Relaxed structures from a DFT study of the gas-phase oxidative addition Rh(EtCp)(CO) + CH3CH2I → Rh(C2H5)(EtCp)I(CO)

They can include metastable forms and fragments. Learned potentials proposed many of the starting structures.

A free molecule (10 C, 14 H, 1 I, 1 O and 1 Rh atoms, singlet), relaxed in ωB97X-D3(BJ):
27
pbc="F F F"
Rh -0.101 0.078 -0.623
C 0.943 -0.044 -2.428
H 1.661 -0.862 -2.265
H 0.261 -0.376 -3.221
C 1.644 1.25 -2.822
H 0.927 2.063 -3.018
H 2.339 1.608 -2.046
H 2.232 1.105 -3.747
C -2.431 -0.955 2.384
H -2.843 -0.738 1.386
H -3.08 -1.703 2.864
H -2.479 -0.037 2.992
C -1.004 -1.481 2.263
H -1.001 -2.426 1.699
H -0.594 -1.709 3.263
C -0.056 -0.531 1.587
C 1.163 -0.917 0.894
H 1.517 -1.94 0.775
C 1.829 0.259 0.466
H 2.771 0.299 -0.079
C 0.988 1.371 0.77
H 1.214 2.418 0.574
C -0.151 0.871 1.512
H -0.962 1.479 1.909
C -1.301 1.15 -1.565
O -2.036 1.795 -2.15
I -1.451 -2.026 -1.372

The reactants' complex (10 C, 14 H, 1 I, 1 O and 1 Rh atoms, singlet), relaxed in ωB97X-D3(BJ):
27
pbc="F F F"
Rh 0.695 1.197 0.434
C -2.283 -1.124 0.359
H -2.147 -0.316 -0.376
H -1.759 -2.016 -0.02
H -3.355 -1.369 0.418
C -1.742 -0.697 1.722
H -1.92 -1.498 2.462
H -2.3 0.182 2.085
C -0.274 -0.363 1.726
C 0.768 -1.03 1.05
H 0.666 -1.874 0.37
C 2.003 -0.365 1.385
H 2.984 -0.638 0.996
C 1.755 0.622 2.38
H 2.495 1.25 2.874
C 0.341 0.695 2.523
H -0.203 1.354 3.199
C -0.503 2.528 0.042
O -1.257 3.36 -0.219
C 0.512 -0.773 -2.821
H -0.023 -0.784 -1.86
H 1.421 -1.385 -2.718
H -0.132 -1.234 -3.588
C 0.846 0.65 -3.221
H -0.049 1.274 -3.336
H 1.45 0.712 -4.136
I 2.009 1.642 -1.727
